Compound, Space group, Case, Method, Average nearest-neighbor outward relaxation at the defect site [Å], Largest atomic shift in the host crystal [Å]
Al2As3In2P, P3m1, "neutral P antisite on the In site (site 2 of 2), supercell of 32 atoms", HSE, -0.046, 0.148
WPt9Cu2, P4/mmm, "neutral Pt vacancy (site 1 of 4), 48-atom cell", r²SCAN, -0.077, 0.104
AgAsCuO4, I-4, "neutral Ag antisite on the Cu site, supercell of 28 atoms", r²SCAN, 0.200, 0.217
Ba2LaPd4Sn3, P-4m2, "neutral Pd vacancy (site 2 of 3), supercell of 30 atoms", r²SCAN, -0.008, 0.107